Relaxed structures from a DFT study of a Si dangling bond (backed by three C) near the interface of SiO2 on 4H-SiC(11-20)

They can include metastable forms and reference structures, such as a clean host or a free molecule. Learned potentials proposed many of the starting structures, and made any amorphous part.

A reaction's end (C80FH5O57Si106), relaxed in r2SCAN:
249
Lattice="10.6618 0 0 0 10.0772 0 0.455 0.5969 26.1351" pbc="T T T"
C 8.101 2.123 0.52
Si 2.804 0.165 0.616
C 2.821 2.088 0.586
C 6.417 9.529 0.61
Si 8.118 0.221 0.708
Si 4.57 5.199 0.717
C 4.551 7.087 0.658
C 10.05 7.232 0.737
Si 6.341 7.634 0.657
Si 1.018 2.644 0.77
Si 6.328 2.734 0.765
C 0.931 4.541 0.776
C 6.335 4.606 0.812
Si 9.919 5.363 0.78
C 1.085 9.523 0.751
Si 1.174 7.679 0.883
Si 9.019 2.738 2.132
Si 0.125 0.18 2.22
Si 5.447 0.159 2.157
Si 3.696 2.677 2.183
C 3.684 4.561 2.237
C 7.27 7.117 2.216
Si 3.719 7.722 2.247
Si 9.046 7.78 2.228
C 3.674 9.626 2.191
C 9.013 9.667 2.224
C 5.461 2.047 2.255
C 0.118 2.064 2.261
C 9.026 4.629 2.264
Si 1.911 5.172 2.284
Si 7.248 5.233 2.302
C 1.982 7.042 2.368
Si 2.801 0.175 3.743
C 2.794 2.067 3.738
C 8.133 2.096 3.717
C 6.357 9.624 3.72
Si 8.128 0.203 3.754
Si 1.012 2.688 3.792
Si 6.351 2.69 3.779
C 1.017 4.569 3.815
C 6.349 4.58 3.809
Si 4.578 5.207 3.778
Si 9.91 5.221 3.801
C 4.612 7.107 3.772
C 9.916 7.123 3.779
Si 1.036 7.727 3.819
Si 6.38 7.74 3.76
C 1.028 9.617 3.76
Si 0.135 0.174 5.305
Si 5.465 0.173 5.28
C 0.129 2.065 5.324
C 5.465 2.066 5.312
Si 3.686 2.689 5.289
Si 9.018 2.7 5.288
C 3.689 4.58 5.314
C 9.02 4.587 5.327
Si 1.914 5.209 5.335
Si 7.244 5.215 5.331
C 1.923 7.105 5.344
C 7.255 7.111 5.305
Si 3.701 7.73 5.305
Si 9.025 7.74 5.312
C 3.69 9.619 5.288
C 9.015 9.631 5.296
Si 2.801 0.172 6.833
Si 8.13 0.178 6.837
C 2.798 2.067 6.831
C 8.128 2.072 6.834
C 4.587 7.105 6.839
C 9.916 7.111 6.85
Si 6.361 7.733 6.839
C 1.023 9.621 6.847
C 6.353 9.621 6.828
Si 1.02 2.691 6.861
Si 6.351 2.692 6.852
C 1.025 4.58 6.869
C 6.356 4.581 6.863
Si 4.581 5.21 6.851
Si 9.912 5.215 6.858
Si 1.031 7.732 6.866
C 5.462 2.067 8.392
C 10.791 2.069 8.406
Si 3.684 2.689 8.373
Si 9.016 2.694 8.382
C 3.693 4.577 8.389
C 9.024 4.582 8.39
Si 1.918 5.21 8.402
Si 7.249 5.212 8.393
C 1.922 7.107 8.398
C 7.253 7.107 8.377
Si 3.698 7.728 8.374
Si 9.027 7.733 8.384
C 3.688 9.616 8.373
C 9.017 9.622 8.377
Si 5.464 10.249 8.374
Si 10.794 10.252 8.388
C 2.792 2.06 9.903
C 8.124 2.068 9.923
Si 6.348 2.689 9.937
C 1.033 4.579 9.943
C 6.363 4.578 9.933
Si 4.588 5.206 9.925
Si 9.92 5.212 9.921
C 4.594 7.1 9.899
C 9.925 7.107 9.919
Si 1.035 7.732 9.931
Si 6.369 7.73 9.912
C 1.016 9.624 9.93
C 6.349 9.62 9.915
Si 2.795 10.244 9.914
Si 8.126 10.25 9.915
Si 1.018 2.692 9.951
Si 3.672 2.681 11.435
C 7.283 7.106 11.441
Si 3.708 7.713 11.429
C 5.449 2.067 11.482
C 10.778 2.082 11.518
Si 9.008 2.693 11.461
C 3.7 4.563 11.462
C 9.038 4.581 11.455
Si 1.934 5.21 11.479
Si 7.26 5.209 11.464
C 1.932 7.105 11.462
Si 9.053 7.737 11.457
C 3.682 9.604 11.452
C 9.011 9.623 11.452
Si 5.446 10.252 11.454
Si 10.786 10.259 11.473
C 2.74 2.034 12.916
C 4.653 7.035 12.901
C 8.092 2.048 12.994
Si 6.336 2.688 13.04
C 6.383 4.57 13.02
Si 4.602 5.159 13.007
Si 9.954 5.232 12.97
C 9.956 7.114 13.003
Si 1.077 7.741 13.016
Si 6.387 7.739 12.954
C 1.003 9.619 13.008
C 6.309 9.63 12.987
Si 2.771 10.23 12.987
Si 8.086 10.227 12.985
Si 1.026 2.727 13.07
C 1.085 4.622 13.053
Si 3.579 2.596 14.435
Si 8.973 2.734 14.443
Si 3.86 7.676 14.402
C 9.04 4.611 14.478
Si 7.287 5.3 14.498
C 2.076 7.204 14.54
C 7.264 7.158 14.502
Si 9.022 7.701 14.528
C 3.727 9.516 14.472
C 8.986 9.556 14.466
Si 10.695 10.207 14.505
C 5.364 2.037 14.569
C 10.718 2.027 14.601
C 3.73 4.498 14.594
Si 1.996 5.324 14.605
Si 5.453 10.217 14.582
H 8.498 9.934 15.372
H 2.89 2.079 15.627
O 4.762 7.257 15.737
O 0.959 5.031 15.828
O 3.068 9.476 15.794
O 6.204 9.46 15.838
O 5.47 2.69 15.884
O 6.44 5 15.863
Si 10.017 5.314 15.915
O 9.709 6.923 15.852
O 0.56 9.462 15.858
O 8.43 2.346 15.96
O 0.318 2.385 16.043
Si 4.99 4.282 16.001
Si 6.299 7.812 15.978
Si 1.793 8.412 15.972
H 1.423 1.548 17.027
Si 9.632 2.81 16.966
O 9.588 4.428 17.218
O 4.361 4.62 17.435
O 6.953 7.466 17.427
O 1.663 7.609 17.355
F 1.97 1.16 17.69
O 9.622 2.069 18.36
Si 7.177 8.096 18.92
Si 4.547 4.298 19.002
Si 1.734 7.812 18.956
O 8.615 8.854 18.972
O 5.875 9.028 19.144
O 3.302 8.089 19.223
O 3.924 2.872 19.327
O 6.119 4.293 19.361
O 0.623 8.917 19.363
O 3.825 10.476 19.662
O 1.415 6.483 19.839
Si 9.299 2.104 19.944
O 3.784 5.386 19.897
Si 4.434 9.032 19.869
Si 9.831 9.2 20.009
O 7.748 2.428 20.201
O 7.208 7.056 20.151
Si 3.281 1.75 20.259
O 1.683 1.932 20.296
O 9.675 0.65 20.48
O 10.165 3.204 20.743
Si 6.861 3.684 20.667
Si 2.48 5.709 20.794
Si 0.991 2.967 21.317
O 7.741 4.847 21.343
O 1.773 4.381 21.368
O 9.717 8.387 21.392
O 4.619 8.627 21.421
Si 7.179 6.334 21.6
O 3.688 1.805 21.827
O 5.78 3.259 21.764
O 3.018 6.604 22.041
O 5.661 6.337 22.176
Si 4.417 7.352 22.393
Si 4.982 2.212 22.676
O 8.109 6.991 22.748
O 1 2.308 22.805
Si 8.983 8.347 22.823
O 5.895 0.929 22.98
O 7.986 9.576 23.131
Si 7.186 0.666 23.915
O 8.077 2.029 23.924
O 4.422 7.887 23.915
O 10.131 8.28 23.968
O 4.537 2.898 24.058
O 10.037 3.788 24.058
Si 0.853 3.144 24.174
O 2.221 4.03 24.345
O 7.587 4.566 24.435
Si 8.638 3.308 24.744
Si 3.635 3.675 25.127
Si 3.965 8.355 25.378
Si 10.304 8.985 25.403
O 6.474 10.478 25.377
O 4.315 5.105 25.533
Si 7.765 5.802 25.5
O 7.445 7.426 25.461
O 0.971 9.96 25.523
O 3.873 9.995 25.478
O 9.152 10.121 25.524
O 0.755 2.459 25.642
H 6.014 2.888 25.739
O 9.374 5.663 25.679
O 2.475 7.748 25.702
H 1.914 5.534 26.042

A reaction's end (C80FH5O57Si106), relaxed in r2SCAN:
249
Lattice="10.6618 0 0 0 10.0772 0 0.455 0.5969 26.1351" pbc="T T T"
C 8.103 2.122 0.517
Si 2.803 0.163 0.618
C 2.818 2.085 0.588
C 6.417 9.527 0.606
Si 8.119 0.219 0.706
Si 4.57 5.194 0.713
C 4.55 7.084 0.653
C 10.049 7.229 0.735
Si 6.341 7.631 0.654
Si 1.015 2.64 0.766
Si 6.329 2.732 0.762
C 0.931 4.537 0.774
C 6.336 4.604 0.809
Si 9.92 5.36 0.778
C 1.085 9.521 0.752
Si 1.173 7.676 0.884
Si 9.019 2.737 2.132
Si 0.125 0.179 2.22
Si 5.447 0.158 2.155
Si 3.696 2.676 2.183
C 3.684 4.559 2.235
C 7.269 7.116 2.214
Si 3.719 7.719 2.245
Si 9.045 7.779 2.228
C 3.674 9.623 2.191
C 9.013 9.666 2.223
C 5.461 2.046 2.252
C 0.117 2.063 2.259
C 9.026 4.628 2.263
Si 1.911 5.169 2.283
Si 7.248 5.231 2.301
C 1.982 7.04 2.367
Si 2.801 0.174 3.745
C 2.794 2.066 3.74
C 8.133 2.095 3.716
C 6.357 9.623 3.719
Si 8.128 0.202 3.753
Si 1.012 2.687 3.792
Si 6.351 2.689 3.778
C 1.017 4.569 3.814
C 6.349 4.58 3.808
Si 4.578 5.206 3.778
Si 9.91 5.22 3.801
C 4.611 7.106 3.771
C 9.915 7.122 3.778
Si 1.036 7.726 3.819
Si 6.379 7.739 3.759
C 1.028 9.616 3.76
Si 0.135 0.175 5.306
Si 5.465 0.174 5.281
C 0.13 2.066 5.324
C 5.465 2.067 5.311
Si 3.686 2.69 5.293
Si 9.018 2.7 5.288
C 3.689 4.58 5.316
C 9.02 4.587 5.327
Si 1.914 5.209 5.336
Si 7.244 5.215 5.331
C 1.923 7.105 5.344
C 7.254 7.112 5.304
Si 3.701 7.73 5.306
Si 9.025 7.741 5.312
C 3.69 9.62 5.29
C 9.015 9.632 5.295
Si 2.801 0.174 6.838
Si 8.13 0.179 6.837
C 2.798 2.068 6.838
C 8.129 2.074 6.834
C 4.587 7.107 6.841
C 9.916 7.113 6.85
Si 6.361 7.734 6.839
C 1.023 9.622 6.848
C 6.353 9.623 6.828
Si 1.02 2.693 6.864
Si 6.351 2.693 6.851
C 1.026 4.581 6.871
C 6.356 4.583 6.863
Si 4.581 5.212 6.854
Si 9.913 5.217 6.859
Si 1.031 7.734 6.867
C 5.463 2.07 8.39
C 10.793 2.072 8.409
Si 3.684 2.691 8.383
Si 9.017 2.697 8.382
C 3.693 4.58 8.393
C 9.025 4.585 8.39
Si 1.919 5.213 8.406
Si 7.249 5.215 8.394
C 1.922 7.109 8.398
C 7.253 7.11 8.376
Si 3.698 7.731 8.377
Si 9.027 7.736 8.385
C 3.687 9.62 8.38
C 9.017 9.625 8.377
Si 5.464 10.252 8.375
Si 10.794 10.255 8.391
C 2.791 2.064 9.92
C 8.126 2.072 9.921
Si 6.348 2.694 9.933
C 1.035 4.583 9.947
C 6.364 4.582 9.934
Si 4.586 5.208 9.932
Si 9.923 5.216 9.922
C 4.593 7.103 9.902
C 9.926 7.111 9.919
Si 1.035 7.735 9.932
Si 6.369 7.734 9.912
C 1.016 9.627 9.933
C 6.349 9.624 9.916
Si 2.794 10.247 9.924
Si 8.127 10.254 9.916
Si 1.019 2.696 9.959
C 7.285 7.112 11.438
Si 3.706 7.718 11.434
C 5.445 2.072 11.473
C 10.788 2.087 11.525
Si 3.668 2.683 11.457
Si 9.018 2.699 11.457
C 3.699 4.566 11.474
C 9.043 4.587 11.455
Si 1.932 5.215 11.488
Si 7.266 5.216 11.462
C 1.931 7.109 11.462
Si 9.055 7.742 11.459
C 3.678 9.61 11.466
C 9.013 9.629 11.452
Si 5.444 10.258 11.455
Si 10.789 10.265 11.478
C 4.653 7.041 12.9
Si 6.383 7.748 12.946
C 2.745 2.037 12.973
C 8.092 2.055 12.972
Si 6.35 2.696 13.009
C 6.392 4.578 13.017
Si 4.614 5.167 13.012
Si 9.955 5.241 12.974
C 9.955 7.122 13.008
Si 1.077 7.747 13.015
C 1.001 9.624 13.015
C 6.309 9.636 12.983
Si 2.771 10.231 13.014
Si 8.086 10.235 12.98
Si 1.013 2.729 13.104
C 1.081 4.629 13.061
Si 8.931 2.745 14.438
Si 3.867 7.681 14.406
C 5.422 2.051 14.535
Si 3.647 2.601 14.453
C 9.038 4.624 14.479
Si 7.293 5.318 14.494
C 2.084 7.209 14.527
C 7.255 7.172 14.488
Si 9.005 7.714 14.523
C 3.736 9.519 14.497
C 8.978 9.561 14.466
Si 10.685 10.201 14.515
C 10.64 2.007 14.601
C 3.768 4.509 14.606
Si 1.99 5.336 14.625
Si 5.465 10.228 14.583
H 1.85 3.349 14.947
H 8.487 9.941 15.37
H 1.537 3.164 15.611
O 4.769 7.251 15.738
F 3.138 1.894 15.803
O 5.585 2.735 15.824
O 3.098 9.414 15.832
O 6.21 9.466 15.839
O 8.346 2.379 15.946
O 6.474 5.058 15.887
O 0.927 5.175 15.869
Si 9.977 5.349 15.932
O 9.645 6.953 15.874
O 0.579 9.464 15.86
O 10.868 2.358 16.045
Si 5.042 4.301 15.993
Si 6.3 7.817 15.975
Si 1.792 8.392 15.963
Si 9.544 2.821 16.965
O 9.548 4.441 17.223
O 1.654 7.594 17.349
O 4.395 4.586 17.433
O 6.946 7.488 17.432
O 9.513 2.083 18.361
Si 1.741 7.775 18.947
Si 7.171 8.118 18.921
Si 4.573 4.25 18.995
O 8.617 8.868 18.979
O 3.324 8.006 19.21
O 5.865 9.055 19.152
O 4.012 2.785 19.29
O 6.139 4.281 19.378
O 0.645 8.903 19.359
O 3.689 10.406 19.614
O 1.409 6.451 19.829
O 3.76 5.295 19.897
Si 4.409 9.009 19.851
Si 9.274 2.099 19.956
Si 9.849 9.197 20.003
O 7.202 7.071 20.148
Si 3.295 1.724 20.241
O 1.706 1.987 20.239
O 7.733 2.4 20.291
O 9.716 0.652 20.465
O 10.163 3.203 20.726
Si 6.857 3.683 20.703
Si 2.476 5.686 20.791
Si 0.987 2.971 21.302
O 1.75 4.388 21.402
O 7.739 4.857 21.355
O 9.734 8.389 21.389
O 4.597 8.642 21.413
Si 7.179 6.347 21.596
O 3.711 1.755 21.801
O 5.754 3.286 21.792
O 3.024 6.601 22.017
O 5.661 6.355 22.168
Si 4.411 7.362 22.384
Si 4.98 2.197 22.678
O 8.113 7.002 22.741
O 1.006 2.295 22.785
Si 8.995 8.351 22.818
O 5.911 0.927 22.97
O 8.002 9.584 23.122
Si 7.198 0.665 23.913
O 8.082 2.03 23.923
O 4.409 7.891 23.907
O 10.042 3.779 24.044
O 10.139 8.279 23.966
O 4.511 2.86 24.06
Si 0.857 3.133 24.159
O 2.222 4.023 24.338
O 7.591 4.565 24.431
Si 8.645 3.308 24.742
Si 3.631 3.664 25.128
Si 3.962 8.354 25.376
Si 10.305 8.983 25.403
O 6.478 10.473 25.37
O 4.32 5.092 25.526
Si 7.767 5.8 25.499
O 7.448 7.424 25.459
O 0.971 9.959 25.524
O 3.873 9.994 25.479
O 9.152 10.119 25.521
O 0.758 2.454 25.633
H 6.015 2.887 25.734
O 9.377 5.656 25.676
O 2.473 7.746 25.701
H 1.913 5.53 26.038

A reaction's end (C80FH5O57Si106), relaxed in HSE06:
249
Lattice="10.6618 0 0 0 10.0772 0 0.455 0.5969 26.1351" pbc="T T T"
C 8.101 2.118 0.544
Si 2.8 0.154 0.628
C 2.826 2.081 0.594
C 6.413 9.524 0.624
Si 8.114 0.215 0.73
Si 4.57 5.197 0.746
C 4.55 7.082 0.676
Si 6.341 7.626 0.678
Si 1.023 2.638 0.776
Si 6.329 2.73 0.788
C 0.932 4.534 0.791
C 6.333 4.6 0.84
Si 9.92 5.357 0.802
C 10.049 7.226 0.751
C 1.077 9.517 0.756
Si 1.173 7.674 0.9
Si 9.019 2.731 2.146
Si 0.125 0.173 2.229
Si 5.447 0.15 2.17
Si 3.696 2.669 2.193
C 7.272 7.111 2.232
Si 9.047 7.774 2.242
C 3.672 9.619 2.202
C 9.014 9.661 2.24
C 5.459 2.038 2.271
C 0.118 2.057 2.267
C 3.683 4.553 2.257
C 9.026 4.622 2.281
Si 1.911 5.164 2.298
Si 7.25 5.227 2.323
Si 3.718 7.716 2.259
C 1.983 7.034 2.381
C 2.791 2.06 3.744
C 8.132 2.089 3.726
C 6.356 9.617 3.73
Si 2.799 0.169 3.751
Si 8.126 0.197 3.764
Si 1.011 2.681 3.797
Si 6.35 2.683 3.789
C 1.016 4.562 3.825
C 6.348 4.573 3.823
Si 4.578 5.201 3.79
Si 9.911 5.215 3.813
C 4.613 7.101 3.781
C 9.917 7.116 3.788
Si 1.036 7.721 3.828
Si 6.38 7.734 3.771
C 1.027 9.61 3.767
Si 0.132 0.168 5.308
Si 5.463 0.167 5.285
C 0.126 2.058 5.326
C 5.461 2.06 5.318
Si 3.683 2.683 5.292
Si 9.016 2.693 5.293
C 3.687 4.573 5.322
C 9.019 4.581 5.334
Si 1.914 5.203 5.341
Si 7.244 5.209 5.339
C 7.256 7.104 5.312
Si 3.7 7.724 5.31
Si 9.025 7.734 5.318
C 3.688 9.613 5.293
C 9.013 9.625 5.301
C 1.924 7.099 5.35
Si 2.798 0.167 6.833
Si 8.127 0.173 6.838
C 2.794 2.061 6.83
C 8.124 2.066 6.835
C 4.588 7.1 6.841
Si 6.361 7.727 6.842
C 1.021 9.615 6.847
C 6.351 9.615 6.829
Si 1.017 2.685 6.859
Si 6.348 2.686 6.853
C 1.023 4.574 6.871
C 6.354 4.575 6.866
Si 4.58 5.205 6.853
Si 9.912 5.21 6.86
C 9.917 7.106 6.852
Si 1.03 7.727 6.867
C 5.457 2.062 8.389
C 10.787 2.064 8.399
Si 3.681 2.684 8.368
Si 9.012 2.689 8.378
C 3.691 4.572 8.386
C 9.022 4.577 8.388
Si 1.917 5.206 8.399
Si 7.248 5.207 8.392
C 1.922 7.101 8.396
C 7.253 7.102 8.375
Si 3.697 7.723 8.371
Si 9.026 7.728 8.382
C 3.685 9.612 8.371
C 9.014 9.617 8.375
Si 5.46 10.245 8.371
Si 10.79 10.248 8.383
C 2.786 2.056 9.893
C 8.118 2.063 9.915
Si 1.012 2.687 9.94
Si 6.344 2.685 9.929
C 1.03 4.575 9.936
C 6.361 4.574 9.927
Si 4.587 5.202 9.918
Si 9.918 5.207 9.915
C 4.594 7.095 9.893
C 9.925 7.102 9.913
Si 1.034 7.728 9.924
Si 6.368 7.726 9.906
C 1.013 9.619 9.922
C 6.346 9.615 9.91
Si 2.79 10.241 9.908
Si 8.122 10.246 9.908
Si 3.668 2.678 11.419
Si 9.001 2.688 11.45
C 9.036 4.576 11.445
C 7.283 7.102 11.431
Si 3.706 7.711 11.418
Si 9.053 7.733 11.448
C 3.678 9.6 11.445
C 9.006 9.619 11.442
Si 5.441 10.25 11.443
C 5.443 2.064 11.47
C 10.771 2.077 11.497
C 3.698 4.56 11.451
Si 1.932 5.207 11.467
Si 7.259 5.205 11.453
C 1.932 7.1 11.452
Si 10.781 10.256 11.46
C 2.733 2.032 12.894
C 4.652 7.036 12.887
Si 6.387 7.736 12.94
C 8.081 2.044 12.979
Si 1.014 2.719 13.044
Si 6.33 2.684 13.024
C 1.083 4.618 13.037
C 6.38 4.567 13.004
Si 4.601 5.158 12.991
Si 9.952 5.228 12.956
C 9.958 7.11 12.989
Si 1.075 7.741 12.998
C 0.999 9.616 12.992
C 6.303 9.626 12.975
Si 2.763 10.231 12.974
Si 8.082 10.225 12.971
Si 3.572 2.601 14.406
Si 8.978 2.727 14.423
Si 3.864 7.678 14.384
C 8.984 9.553 14.449
C 9.039 4.607 14.46
Si 7.288 5.296 14.479
C 2.082 7.203 14.522
C 7.263 7.155 14.484
Si 9.022 7.697 14.51
C 3.713 9.525 14.477
Si 10.692 10.212 14.487
C 5.356 2.039 14.553
C 10.721 2.034 14.566
C 3.729 4.499 14.571
Si 1.995 5.32 14.582
Si 5.45 10.218 14.564
H 8.496 9.931 15.354
H 2.863 2.113 15.6
O 4.76 7.268 15.721
O 6.433 4.997 15.835
O 0.965 5.065 15.809
O 9.705 6.918 15.831
O 0.555 9.443 15.828
O 3.043 9.483 15.787
O 6.2 9.458 15.817
O 8.463 2.335 15.944
O 0.338 2.449 15.941
O 5.463 2.684 15.851
Si 10.019 5.309 15.895
Si 4.99 4.275 15.976
Si 6.301 7.811 15.958
Si 1.765 8.38 15.951
Si 9.7 2.802 16.915
H 2.741 0.574 16.96
O 9.609 4.42 17.196
O 4.367 4.611 17.409
O 6.955 7.457 17.401
O 1.677 7.631 17.363
F 2.338 0.988 17.7
O 9.708 2.058 18.309
Si 7.152 8.069 18.904
Si 4.528 4.356 18.988
Si 1.689 7.878 18.963
O 8.561 8.866 18.974
O 5.83 8.959 19.114
O 3.21 8.284 19.27
O 0.538 8.946 19.319
O 3.87 2.965 19.369
O 6.088 4.348 19.375
O 4.064 0.52 19.808
O 3.763 5.495 19.818
Si 9.323 2.135 19.871
O 1.402 6.554 19.858
Si 4.445 9.073 19.917
Si 9.771 9.231 20.002
O 7.778 2.507 20.072
O 7.203 7.044 20.142
Si 3.325 1.81 20.318
O 1.716 1.884 20.318
O 9.617 0.681 20.455
Si 6.881 3.71 20.632
O 10.2 3.211 20.686
Si 2.476 5.742 20.765
Si 1.01 2.969 21.286
O 1.797 4.383 21.289
O 7.755 4.86 21.334
O 9.695 8.442 21.4
O 4.631 8.599 21.444
Si 7.183 6.339 21.596
O 5.855 3.22 21.75
O 3.67 1.935 21.896
O 3.026 6.581 22.042
O 5.67 6.324 22.186
Si 4.42 7.328 22.41
Si 5.01 2.257 22.706
O 8.107 7.013 22.735
O 0.989 2.356 22.79
Si 8.969 8.372 22.832
O 5.873 0.946 23.029
O 7.963 9.585 23.162
Si 7.174 0.675 23.949
O 4.407 7.86 23.933
O 8.071 2.029 23.963
O 10.119 8.296 23.976
O 4.598 2.975 24.079
O 10.034 3.785 24.089
Si 0.855 3.155 24.178
O 2.232 4.026 24.357
O 7.589 4.561 24.469
Si 8.64 3.305 24.777
Si 3.643 3.687 25.145
Si 3.959 8.341 25.394
Si 10.299 8.983 25.419
O 6.476 10.479 25.412
Si 7.765 5.793 25.534
O 7.442 7.412 25.488
O 3.869 9.978 25.495
O 9.147 10.115 25.549
O 0.77 2.458 25.642
O 4.301 5.117 25.57
O 0.965 9.954 25.55
O 9.372 5.654 25.708
O 2.47 7.742 25.721
H 6.016 2.89 25.76
H 1.912 5.532 26.057

A reaction's end (C80FH5O57Si106), relaxed in HSE06:
249
Lattice="10.6618 0 0 0 10.0772 0 0.455 0.5969 26.1351" pbc="T T T"
C 8.102 2.115 0.541
Si 2.798 0.153 0.634
C 2.823 2.076 0.597
C 6.414 9.52 0.619
Si 8.115 0.211 0.729
Si 4.569 5.188 0.735
C 4.548 7.076 0.667
Si 6.34 7.621 0.674
Si 1.021 2.636 0.778
Si 6.329 2.727 0.783
C 0.933 4.532 0.792
C 6.334 4.596 0.836
Si 9.921 5.353 0.802
C 10.049 7.222 0.751
C 1.076 9.514 0.76
Si 1.173 7.671 0.901
Si 9.018 2.729 2.148
Si 5.446 0.148 2.167
Si 0.124 0.172 2.232
Si 3.695 2.667 2.194
C 7.27 7.109 2.231
Si 9.045 7.772 2.242
C 3.672 9.616 2.204
C 9.013 9.659 2.24
C 5.458 2.036 2.267
C 0.117 2.056 2.269
C 3.682 4.551 2.252
C 9.025 4.621 2.281
Si 1.91 5.162 2.298
Si 7.249 5.225 2.322
Si 3.718 7.713 2.256
C 1.983 7.032 2.381
C 2.791 2.06 3.747
C 8.13 2.089 3.726
C 6.354 9.617 3.73
Si 2.799 0.168 3.755
Si 8.125 0.196 3.765
Si 1.01 2.68 3.799
Si 6.348 2.682 3.788
C 1.015 4.562 3.825
C 6.347 4.573 3.822
Si 4.577 5.2 3.789
Si 9.91 5.215 3.814
C 4.612 7.1 3.78
C 9.915 7.116 3.789
Si 1.035 7.721 3.829
Si 6.378 7.733 3.77
C 1.026 9.61 3.769
Si 0.131 0.17 5.311
Si 5.461 0.169 5.287
C 0.125 2.06 5.329
C 5.46 2.061 5.318
Si 3.682 2.684 5.298
Si 9.014 2.695 5.295
C 3.686 4.575 5.322
C 9.017 4.582 5.335
Si 1.913 5.205 5.342
Si 7.242 5.21 5.34
C 7.254 7.106 5.312
Si 3.699 7.725 5.311
Si 9.023 7.736 5.319
C 3.687 9.615 5.297
C 9.012 9.627 5.303
C 1.922 7.1 5.351
Si 2.796 0.17 6.841
Si 8.125 0.175 6.841
C 2.792 2.064 6.84
C 8.122 2.069 6.837
C 4.585 7.103 6.843
Si 6.359 7.73 6.843
C 6.349 9.619 6.832
Si 1.015 2.688 6.864
Si 6.346 2.689 6.854
C 1.022 4.577 6.872
C 6.352 4.578 6.868
Si 4.579 5.208 6.855
Si 9.91 5.213 6.861
C 9.915 7.109 6.853
Si 1.029 7.73 6.869
C 1.019 9.618 6.85
C 5.455 2.066 8.39
C 10.785 2.068 8.403
Si 3.678 2.688 8.381
Si 9.01 2.693 8.381
C 3.689 4.577 8.39
C 9.021 4.581 8.389
Si 1.916 5.21 8.401
Si 7.246 5.213 8.394
C 1.921 7.106 8.396
C 7.251 7.107 8.377
Si 3.695 7.729 8.374
Si 9.025 7.733 8.384
C 3.682 9.618 8.382
C 9.012 9.622 8.378
Si 5.458 10.249 8.376
Si 10.788 10.252 8.388
C 2.781 2.063 9.916
C 8.116 2.069 9.918
Si 1.009 2.693 9.947
Si 6.34 2.692 9.929
C 1.029 4.58 9.937
C 6.36 4.581 9.93
Si 4.585 5.21 9.921
Si 9.918 5.213 9.915
C 4.592 7.104 9.896
C 9.925 7.108 9.913
Si 1.033 7.733 9.926
Si 6.366 7.732 9.909
C 1.011 9.624 9.926
C 6.342 9.622 9.915
Si 2.786 10.247 9.924
Si 8.12 10.251 9.913
Si 3.662 2.688 11.447
C 9.037 4.582 11.444
C 7.284 7.11 11.431
Si 3.705 7.725 11.423
Si 9.053 7.74 11.449
C 9.004 9.626 11.446
C 5.434 2.072 11.464
C 10.773 2.08 11.503
Si 9.002 2.694 11.453
C 3.698 4.57 11.455
Si 1.932 5.214 11.468
Si 7.263 5.213 11.457
C 1.933 7.107 11.45
C 3.67 9.616 11.468
Si 5.436 10.258 11.45
Si 10.78 10.258 11.468
C 4.661 7.052 12.88
Si 6.39 7.755 12.939
C 2.737 2.05 12.969
C 8.073 2.052 12.974
Si 6.327 2.689 13.005
C 1.082 4.618 13.036
C 6.385 4.575 13.009
Si 4.617 5.185 12.98
Si 9.952 5.235 12.957
C 9.959 7.116 12.988
Si 1.076 7.744 12.998
C 0.995 9.62 12.998
C 6.299 9.642 12.982
Si 2.76 10.232 13.023
Si 8.081 10.233 12.978
Si 0.994 2.726 13.059
Si 3.63 2.689 14.422
Si 8.938 2.744 14.43
Si 3.871 7.664 14.391
C 5.373 2.058 14.549
C 9.032 4.618 14.458
Si 7.295 5.322 14.481
C 2.085 7.183 14.506
C 7.269 7.177 14.477
Si 9.027 7.708 14.51
C 3.717 9.497 14.509
C 8.982 9.56 14.453
Si 10.698 10.204 14.511
C 10.657 2.042 14.57
C 3.768 4.55 14.56
Si 2 5.318 14.575
Si 5.445 10.225 14.581
H 1.788 1.104 14.877
H 2.049 0.707 15.449
H 8.488 9.93 15.359
O 4.779 7.248 15.716
O 5.617 2.762 15.787
O 0.963 5.049 15.797
O 9.701 6.917 15.828
O 0.516 9.345 15.834
O 3.08 9.367 15.834
O 6.203 9.465 15.826
F 3.041 2.426 15.889
O 6.463 5.082 15.867
Si 10.019 5.312 15.89
O 0.279 2.434 15.957
O 8.411 2.362 15.951
Si 5.04 4.315 15.976
Si 6.307 7.817 15.959
Si 1.765 8.322 15.954
Si 9.647 2.821 16.922
O 9.595 4.439 17.196
O 4.404 4.607 17.415
O 1.65 7.547 17.352
O 6.949 7.5 17.418
O 9.653 2.091 18.325
Si 1.709 7.78 18.947
Si 7.158 8.117 18.912
Si 4.556 4.285 18.98
O 8.589 8.883 18.984
O 5.84 9.028 19.148
O 3.276 8.062 19.218
O 3.985 2.833 19.296
O 0.603 8.902 19.325
O 6.113 4.32 19.382
O 3.742 10.451 19.617
Si 9.319 2.129 19.9
O 3.739 5.344 19.859
O 1.389 6.475 19.855
Si 4.393 9.025 19.857
Si 9.825 9.218 19.995
O 7.204 7.071 20.134
O 7.773 2.467 20.165
Si 3.312 1.751 20.252
O 1.719 1.974 20.27
O 9.696 0.676 20.437
O 10.186 3.213 20.719
Si 6.878 3.702 20.665
Si 2.473 5.703 20.788
Si 1.001 2.978 21.31
O 7.739 4.875 21.344
O 1.772 4.391 21.391
O 9.734 8.438 21.397
O 4.571 8.653 21.417
Si 7.182 6.363 21.586
O 3.736 1.788 21.807
O 5.822 3.245 21.774
O 3.03 6.598 22.02
O 5.667 6.385 22.165
Si 4.406 7.373 22.389
Si 5.008 2.211 22.684
O 8.119 7.022 22.722
O 1.01 2.319 22.797
Si 8.996 8.37 22.823
O 5.909 0.932 23.014
O 7.998 9.589 23.151
Si 7.2 0.668 23.947
O 4.393 7.89 23.915
O 8.085 2.027 23.962
O 10.134 8.288 23.977
O 4.531 2.904 24.05
O 10.042 3.774 24.076
Si 0.86 3.138 24.179
O 2.225 4.023 24.364
O 7.596 4.558 24.465
Si 8.649 3.305 24.776
Si 3.639 3.664 25.139
Si 3.957 8.347 25.389
Si 10.302 8.979 25.42
O 6.485 10.471 25.403
Si 7.769 5.789 25.532
O 7.447 7.407 25.485
O 3.87 9.983 25.499
O 9.147 10.109 25.547
O 0.765 2.452 25.646
O 4.319 5.088 25.553
O 0.964 9.953 25.553
O 9.377 5.644 25.705
O 2.47 7.743 25.719
H 6.013 2.888 25.751
H 1.912 5.527 26.056
